First-principles data

With PBEsol, we obtain for LiBa2CuAs2 in P-6m2 a mean electron mass of 0.64 electron masses.
With mBEEF, we obtain for Y2NiP in Amm2 a density of states within about 0.2 eV of the Fermi level of 0.674 states/eV per atom and a mean Fermi velocity of 2.707 10⁵ m/s.
Calculations on dreyerite (bismuth vanadate) (+1.5% [001] uniaxial strain) with MVS yield a calculated band gap of 2.57 eV.
With HISS, we obtain for BeCdSeTe in Pmm2 (+1.5% biaxial strain in the (100) plane) a lowest optical phonon at the zone centre (negative if imaginary) of 72.19 cm⁻¹.
Calculations on ScSeF in Cmcm with PBEsol yield a transverse speed of sound in a polycrystal of 2.734 km/s and an elastic Debye temperature of 347.3 K.
Calculations on SrHfV2O8 in C2/m with PBEsol yield a calculated band gap of 3.04 eV.
With r2SCAN+D3(BJ), we obtain for Ge3S4Se2 in P3m1 a lowest optical phonon at the zone centre (negative if imaginary) of 22.30 cm⁻¹.
With r2SCAN+SOC, we obtain for IrRh₇ in No. 225 a volume of 13.8 Å³ per atom.
With PBEsol, we obtain for ZnAlGaSe2STe in P1 a volume of 24.4 Å³ per atom.
Calculations on CuZn2AlTe4 in I-42m with r²SCAN yield a lowest optical phonon at the zone centre (negative if imaginary) of 59.75 cm⁻¹, a mean lattice thermal conductivity at 300 K of 11.36 W/(m K), a lattice thermal conductivity across the c axis at 300 K of 11.38 W/(m K), a lattice thermal conductivity along the c axis at 300 K of 11.32 W/(m K) and a mean lattice thermal conductivity at 300 K with a single isotope of each element of 11.68 W/(m K).
With SevenNet-l3i5 (machine-learned potential), we obtain for TiWTaC₃ in No. 44 a bulk modulus of 308 GPa.
Calculations on BaCaAs2 in P-6m2 with vdW-DF3-opt1 yield a lowest optical phonon at the zone centre (negative if imaginary) of 97.60 cm⁻¹.